When CrB-type calcium monosilicide (-1% [010] uniaxial strain) is calculated with GGA-PBE, the longest Ca–neighbour distance in the first coordination sphere is 3.909 angstrom and the avg. transverse strain ε$_T$ is 0.223 %. When Zn$_2$Ca [Imma] (at p = 2 GPa) is calculated with GGA-PBEsol, the longest Ca–neighbour distance in the first coordination sphere is 3.662 angstrom and the volume change is -3.500 %. We ran GGA-PBEsol on SnCa$_2$Sb [Amm2] and found that its longest Ca–neighbour distance in the first coordination sphere is 3.200 angstrom. When calcium-ferrite-type Co$_2$CaO$_4$ (+0.5% [100] uniaxial strain) is calculated with r²SCAN, the longest Ca–neighbour distance in the first coordination sphere is 2.439 angstrom and the avg. transverse strain ε$_T$ is -0.111 %. When MgCaAsBr [Pmm2] is calculated with GGA-PBE, the longest Ca–neighbour distance in the first coordination sphere is 2.933 angstrom. When CdCaBr$_4$ [P2/m] (+1.5% [001] uniaxial strain) is calculated with PBE+D3(BJ), the longest Ca–neighbour distance in the first coordination sphere is 2.909 angstrom and the avg. transverse strain ε$_T$ is -0.448 %. We ran GGA-PBEsol on CaAgZn [C2/m] (-0.75% biaxial strain in the (001) plane) and found that its longest Ca–neighbour distance in the first coordination sphere is 3.802 angstrom and its lattice strain Δd/d$_0$ of the (001) planes is 0.820 %.